Calculated properties

r2SCAN meta-GGA run on ScCu6O8 [Fm-3m] finished: density = 4.90 g/cm³, energy above competing phases = 18 meV/atom, cohesive energy = 4.58 eV/atom, states at Fermi level = 0.10 per eV per atom
r2SCAN meta-GGA run on lacunar spinel Ta4GaSe8 finished: density = 8.32 g/cm³, energy above competing phases = 6 meV/atom, cohesive energy = 5.10 eV/atom, states at Fermi level = 0.56 per eV per atom
r2SCAN+rVV10 run on NaZn2GaTe4 [I-42m] finished: density = 4.96 g/cm³, energy above competing phases = 59 meV/atom, cohesive energy = 2.75 eV/atom
r2SCAN+rVV10 run on ordered Hg0.75Zn0.25Te [I-42m] finished: density = 7.43 g/cm³, energy above competing phases = 4 meV/atom, cohesive energy = 1.99 eV/atom